Simulation summary

B2C3Co2LaY2 [I4/mmm, tetragonal] | DFT (PBEsol) | density of states within about 0.2 eV of the Fermi energy 0.706 states/eV per atom | spin polarization near the Fermi level -38.13 % | largest local magnetic moment (spin contribution) 0.465 Bohr magnetons
A15 V3Si [Pm-3n], +1% uniaxial strain along [110] | r2SCAN meta-GGA | density of states within about 0.2 eV of the Fermi energy 1.405 states/eV per atom | strain energy per atom 0.132 meV per atom | uniaxial stress (+ tensile, − compressive) 1.562 GPa
chromium ditelluride [Pnnm, orthorhombic], (001) in-plane biaxial strain of +1% | OFR2 (remark: not the ground state) | density of states within about 0.2 eV of the Fermi energy 0.521 states/eV per atom | largest local magnetic moment (spin contribution) 2.587 Bohr magnetons
Nb8Os [I4/mmm] | r2SCAN meta-GGA | density of states within about 0.2 eV of the Fermi energy 0.986 states/eV per atom
Cd3I3Sb [Pm-3m, cubic] | r2SCAN meta-GGA | density of states within about 0.2 eV of the Fermi energy 0.239 states/eV per atom | G_Hill 17.22 GPa | Young's modulus E in the Hill approximation 45.00 GPa | stiffness matrix element C11 71.70 GPa | stiffness matrix element C12 22.32 GPa | stiffness matrix element C44 13.49 GPa
Ta5Hf4Ni [P4/mmm] | HSE06 hybrid DFT | density of states within about 0.2 eV of the Fermi energy 0.942 states/eV per atom
AgNi2Pt2Ru3 [I4mm, tetragonal] | AM05 | density of states within about 0.2 eV of the Fermi energy 1.589 states/eV per atom
TlFeSe2 [C2/m] | r2SCAN meta-GGA (remark: not the ground state; doubtful) | density of states within about 0.2 eV of the Fermi energy 0.672 states/eV per atom
Co3IrNi2Ru2 [Pmmm, orthorhombic], (001) in-plane biaxial strain of +0.75% | OFR2 | density of states within about 0.2 eV of the Fermi energy 1.084 states/eV per atom | spin polarization near the Fermi level -8.96 % | largest local magnetic moment (spin contribution) 1.714 Bohr magnetons
AuNi3SbSn2 [Cm, monoclinic], +3% (001) biaxial strain, out-of-plane dimension fixed | HSE06 hybrid DFT | density of states within about 0.2 eV of the Fermi energy 0.352 states/eV per atom
Au4La2Pd3 [Fmmm, orthorhombic], (100) in-plane biaxial strain of -1% | DFT (PBEsol) | density of states within about 0.2 eV of the Fermi energy 0.394 states/eV per atom | strain energy per atom 3.131 meV per atom | ⟨σ_∥⟩ (tension positive) -2.568 GPa
CuP2Zr [P4/nmm, tetragonal] | DFT-LDA | density of states within about 0.2 eV of the Fermi energy 0.327 states/eV per atom | G_Hill 74.61 GPa | Young's modulus E in the Hill approximation 193.5 GPa | stiffness matrix element C11 263.8 GPa | stiffness matrix element C12 108.4 GPa | stiffness matrix element C13 110.7 GPa
AlCuIr [Imma, orthorhombic] | HISS | density of states within about 0.2 eV of the Fermi energy 0.363 states/eV per atom
BiFNiPb [P4/nmm, tetragonal], ε_[001] = +1.5%, uniaxial | OFR2 (remark: doubtful: the k-mesh, or the interpolation on it, may be too coarse) | density of states within about 0.2 eV of the Fermi energy 0.620 states/eV per atom
NiAs-type niobium monosulfide [P63/mmc, hexagonal], ε_[11-20] = -0.75%, uniaxial | DFT-LDA | density of states within about 0.2 eV of the Fermi energy 0.687 states/eV per atom | avg. Fermi velocity v_F 5.058 10⁵ m/s
HfLi4Sc5 [P4/mmm, tetragonal], in the unit cell of Sc5HfCu4 | DFT (PBEsol) | density of states within about 0.2 eV of the Fermi energy 1.302 states/eV per atom | G_Hill 30.53 GPa | Young's modulus E in the Hill approximation 80.64 GPa | stiffness matrix element C11 104.8 GPa | stiffness matrix element C12 57.91 GPa | stiffness matrix element C13 63.63 GPa
TiPd2Ag4 [C2/m] | DFT (PBEsol) | density of states within about 0.2 eV of the Fermi energy 0.482 states/eV per atom
Co4NiRu [P-6m2, hexagonal] | DFT (PBEsol) | density of states within about 0.2 eV of the Fermi energy 0.979 states/eV per atom | spin polarization near the Fermi level -39.97 % | G_Hill 121.9 GPa | Young's modulus E in the Hill approximation 314.6 GPa | stiffness matrix element C11 426.5 GPa | stiffness matrix element C12 189.1 GPa
chromium gallium carbide MAX phase [P63/mmc, hexagonal], ε_[0001] = +2%, uniaxial | DFT (PBEsol) | density of states within about 0.2 eV of the Fermi energy 0.813 states/eV per atom | strain energy per atom 3.672 meV per atom | uniaxial stress (+ tensile, − compressive) 5.562 GPa
Al4CoCu2 [R-3m, rhombohedral] | HISS | density of states within about 0.2 eV of the Fermi energy 0.227 states/eV per atom | spin polarization near the Fermi level 10.89 % | largest local magnetic moment (spin contribution) 1.818 Bohr magnetons
AuGa2Zn [Cmcm, orthorhombic], in the unit cell of CuZnGa2 | HISS | density of states within about 0.2 eV of the Fermi energy 0.228 states/eV per atom
P2PbPd7 [I4/mmm, tetragonal], (001) in-plane biaxial strain of +1.2% | rSCAN (remark: doubtful) | density of states within about 0.2 eV of the Fermi energy 0.432 states/eV per atom
CaCu3Te4 [P-43m, cubic] | DFT-LDA | density of states within about 0.2 eV of the Fermi energy 0.723 states/eV per atom
cubic vanadium nitride, under 8 GPa | HSEsol | density of states within about 0.2 eV of the Fermi energy 0.598 states/eV per atom | avg. Fermi velocity v_F 6.289 10⁵ m/s